Formula & Case & Functional & Remark & Increase in s-electron count within the atomic sphere relative to the same atom without the defect \\
\hline
InGaZnO₄ (amorphous, low density, 5.24 g/cm³) & Ga atom (with a share of the trapped electrons; neighbours O at 1.91, 1.93 and 1.94 Å; nearest metal Zn at 2.57 Å; 1.86 Å from the defect) at an O vacancy (charge 0; the missing O was bonded to 1 In, 2 Ga and 1 Zn; nearest metals Zn at 1.7 Å, Ga at 1.8 Å, Ga at 1.9 Å, In at 2.5 Å and Zn at 3.7 Å) & r2SCAN & a learned potential made the glass & 0.12 \\